DFT results

* amorphous multicomponent oxide with In, Ga and Zn cations in a mole ratio of 3:2:1, O atom (bonded to 2 In and 2 Ga; 3.90 Å from the defect) at an O vacancy holding one H (charge -1; as H on metal; the missing O was bonded to 1 In, 1 Ga and 1 Zn; nearest metals In at 1.9 Å, Ga at 2.0 Å, Zn at 2.4 Å, In at 2.5 Å and Ga at 3.0 Å): r²SCAN (remark: such values missed their lab check; a learned potential made the glass; it may ionize in a larger cell; metals trap two of the electrons, and in HSE06 such forms are almost never as stable as charge +1; includes a lasting rearrangement of the glass) quadrupole coupling C_Q of ¹⁷O -3.04 MHz, field-gradient asymmetry η 0.83
* third transition state for Si–N bond breaking in silicon nitride wet etching by aqueous H3PO4 (cluster model Si(NH2)2(OH)-NHSiH3), 6 further explicit waters, etchant at 1 mol/L, associative path; at this point: Si-O forms: B3LYP-D4/C-PCM Si-N distance (bond to the leaving group) 1.746 Å, magnitude of the imaginary frequency 106 cm-1, Si-O distance (forming bond) 2.748 Å, angle between the forming bond and the bond to the leaving group 75 degrees
* HCOOH(ads) → COOH(ads) + H(ads) on Mo(321) at a CO precoverage of 9.0 nm⁻², 1.11 nm² surface supercell: harmonic transition-state theory on optB88-vdW//rev-vdW-DF2 (remark: the same calculation in rev-vdW-DF2 missed its lab check on clean surfaces' barriers; the layer has a lower arrangement that the search missed; the layer rearranges into a higher form than its reference, and a lower one may exist; the search may have missed a lower arrangement of the layer; any barrier to entering the layer is left out) log10 of the reaction probability per collision from the gas (300 °C, if the layer doesn't block it) 0.0
* α-cristobalite SiO2(101) with 4.9 × 10¹⁴ Cl atoms/cm², one impact of a neutral 25 eV Ar atom, at normal incidence onto a 0 K slab, aimed 0.1 Å from the highest Si, flight line 0.79 Å from Cl (1.9 Å above the top) and 0.10 Å from Si (at the top), depth below the top host atom, heights above it negative: r2SCAN molecular dynamics (remark: one trajectory, not a mean) kinetic energy of the projectile (at 1.2 fs) 25.00 eV, kinetic energy of the projectile (at 7.1 fs) 24.89 eV, kinetic energy of the projectile (at 13 fs) 23.85 eV, kinetic energy of the projectile (at 19 fs) 18.34 eV, kinetic energy of the projectile (at 24.3 fs) 9.90 eV, kinetic energy of the projectile (at 29 fs) 6.59 eV
* the gas-phase ligand exchange SiH(CH3)3 + GeH4 → SiH2(CH3)2 + GeH3CH3: PW6B95-D3(BJ)//ωB97X-D3(BJ) (remark: not checked against measurements) activation enthalpy at 298 K (from separated reactants, singlet path) 312.7 kJ/mol
* ZrF4 (β polymorph), (100) surface, ligand transfer F* + SiCl4 → Cl* + SiFCl3, which hands Cl to a top Zr atom (originally bonded to 6 F; already with 2 Cl in place of as many F), surface unit cell of 1.54 nm²: rev-vdW-DF2//r2SCAN+rVV10 (remark: not checked against measurements; includes a rearrangement after desorption; other bonds change too) desorption energy of the gaseous product -0.66 eV
* P21/c HfO2 co-doped with 6.25% Y and 3.12% Ce on the cation sublattice, charge-compensated by vacancies on 1.56% of O sites, fully relaxed, single Hf29Y2CeO63 SQS: PBEsol mean static permittivity (at fixed strain) 18.9, lowest principal static permittivity (at fixed strain) 16.0, middle principal static permittivity (at fixed strain) 19.5, highest principal static permittivity (at fixed strain) 21.0
* Si-N bond-breaking reaction in wet etching of silicon nitride by aqueous H3PO4 plus H3O⁺ (cluster model Si(NH2)F2-NHSiH3), 3 more waters included explicitly, 1 mol dm⁻³ etchant with its components already associated, proceeds associatively: LC-ωPBE-D3(BJ)/SMD//B3LYP-D4 (remark: this method missed its lab check) Gibbs energy of the reactant complex relative to the separated reactants (25 °C) 18.4 kJ/mol, Gibbs energy of the first intermediate relative to the separated reactants (adduct, 25 °C) -36.7 kJ/mol, Gibbs energy of the second transition state relative to the separated reactants (H transfer, 25 °C) -11.0 kJ/mol, Gibbs energy of the second intermediate relative to the separated reactants (adduct, 25 °C) -45.5 kJ/mol, Gibbs energy of the third transition state relative to the separated reactants (Si-O forms, 25 °C) -23.5 kJ/mol, Gibbs energy of the third intermediate relative to the separated reactants (adduct, 25 °C) -84.1 kJ/mol
* a single Cr adatom at a B step (with a triangular microfacet) of Hf(0001): PBEsol (remark: the same calculation in r2SCAN+rVV10 missed its lab check on metal adatoms) adsorption energy at the step's foot, from the free atom (negative if bound) -3.767 eV
* single adatom of Al at a step of type A (square microfacet) on Ir(111): transition-state theory on RPBE with r2SCAN+rVV10's prefactor (remark: the same calculation in r2SCAN+rVV10 missed its lab check on barriers) rate per path of hopping on the terrace (25 °C) 8.4e+08 s⁻¹, rate per path of hopping on the terrace (100 °C) 4.8e+09 s⁻¹, rate per path of hopping on the terrace (250 °C) 3.4e+10 s⁻¹, rate per path of hopping on the terrace (400 °C) 1e+11 s⁻¹
* zinc-blende ZnSe in F-43m, H on Se's site, charge +1, H relaxed off the site: PBEsol on-site force constant of H (softest direction) 1.2 eV/Å², on-site force constant of H (intermediate direction) 2.1 eV/Å², on-site force constant of H (stiffest direction) 5.4 eV/Å²
* the gas-phase protolysis Al(C2H5)I2 + HI → AlI3 + C2H6: PW6B95-D3(BJ)//ωB97X-D3(BJ) reaction enthalpy at 298 K -141.7 kJ/mol